First-principles data

crystal  space group  case  theory  remark  result
Cd3ZnSe2Te2  Amm2  -  DFT-LDA  -  theoretical maximum gap around the Fermi energy 0.235 eV; theoretical energy gap between occupied and unoccupied states 0.235 eV
cubic MoCu3Se4  P-43m  neutral Se-on-Mo antisite defect (Se_Mo), 32 atoms per supercell  r2SCAN meta-GGA  -  average outward displacement of the defect's nearest neighbors 0.320 Å; maximum host-atom displacement Δr_max 0.320 Å
tetragonal CaMgBi  I4/mmm  -  GGA-PBEsol  -  K_0 41 GPa
monoclinic PbCdSn2S4  Pm  free-standing 2D crystal, thickness 1 layer  r2SCAN+rVV10  -  average electron effective mass 0.14 m_e
monoclinic Pd5S2  C2/c  (001) facet, 5.3 Å slab  HSEsol  -  theoretical E_gap 0.0 eV
monoclinic Y3Ru3Zn8  C2/m  substitutional Mn on the Ru site (Mn_Ru) (8-fold site), 1 out of 6  GGA-PBEsol  -  lattice parameter a 13.15 Å; b 8.886 Å; c-axis length 4.238 Å; doped-site bond distance d_avg, averaged over the 8 nearest neighbours 2.534 Å; relative change in volume per atom -0.252 %
Ag2CdSiS4  Pmn21  Cu substituting for Cd, 1 in 4  DSH  doubtful  total magnetic moment per cell 0.000 Bohr magnetons; largest on-site spin moment 0.025 Bohr magnetons
InSbSSe2  -  neutral In vacancy (V_In) in a sheet, 35 atoms per supercell  r2SCAN meta-GGA  -  theoretical energy gap between occupied and unoccupied states 0.000 eV
trigonal Sr3NbAl2O9  P-3m1  -  MACE-MPA-0 (machine-learned potential)  -  ΔH_f -3.0 eV atom⁻¹
monoclinic Ni7Si3  C2/m  (100) facet, 6.0 Å slab  r2SCAN meta-GGA  doubtful: the average over energy may be far from the value at the Fermi level itself, and can even change the other way  DOS within ~0.2 eV of E_F 0.720 states/eV per atom
tetragonal Sc2AgGa  P4/mmm  (110) facet, 7.0 Å slab  r2SCAN meta-GGA  -  work function 3.7 eV
hexagonal TiPo  P63/mmc  -  DFT-LDA  -  ΔH_f -0.2 eV atom⁻¹
orthorhombic Ba6Au2Al  Fmmm  (100) facet, 5.7 Å slab  DFT-LDA  -  DOS within ~0.2 eV of E_F 1.172 states/eV per atom
VRh6Ga  P4/mmm  -  r2SCAN+rVV10  -  DOS within ~0.4 eV of E_F 0.817 states/eV per atom
rhombohedral Sc8Ge3BiTe4  R-3m  substitutional Al on the Ge site (Al_Ge), 1 out of 6  r2SCAN+SOC  doubtful: it includes the strain energy of another functional's geometry  energy of substitution 2.2 eV
rhombohedral SrCa3Ir2Rh6  R3m  -  PET-OMAD-S (machine-learned potential)  -  polycrystalline transverse sound velocity 2.375 km/s; Debye temperature from elastic wave velocities 305.1 K
tetragonal SrMg2Sn2  P4/nmm  neutral Sn-on-Mg antisite defect (Sn_Mg) (5-fold site), 30 atoms per supercell  HISS  -  DOS within ~0.4 eV of E_F 0.176 states/eV per atom
LiInSi2O6 clinopyroxene  -  (001) facet, 10.1 Å slab  r2SCAN meta-GGA  -  theoretical min. direct gap 2.226 eV
triclinic MgCd7S4Se4  P1  substitutional Zn on the Cd site (Zn_Cd) (site 2 of 7), 1 out of 14  r2SCAN+D4  -  energy of substitution -0.2 eV
tetragonal RuRhCo  I4mm  neutral Ru vacancy (V_Ru), pure-element reservoirs, 27-atom supercell  r2SCAN meta-GGA  -  energy of formation 1.6 eV
monoclinic CaMg2Au2  P2/m  -  HSE06 hybrid DFT  -  DOS within ~0.4 eV of E_F 0.390 states/eV per atom
tetragonal TiCu4ZnAl2  P4/mmm  neutral Al-on-Zn antisite defect (Al_Zn), pure-element reservoirs, 32-atom supercell  PET-OMAD-S (machine-learned potential)  -  energy of formation -0.3 eV
hexagonal Nb2V3Fe  P63/mmc  (10-10) facet, 12.9 Å slab  HSE06 hybrid DFT  -  DOS within ~0.2 eV of E_F 0.742 states/eV per atom
Ta2AlC MAX phase  -  substitutional Mn on the Ta site (Mn_Ta), 1 out of 16  HSE06 hybrid DFT  -  DOS within ~0.4 eV of E_F 0.246 states/eV per atom; spin polarization P close to the Fermi level 3.94 %; total magnetic moment per cell 3.827 Bohr magnetons; largest on-site spin moment 3.802 Bohr magnetons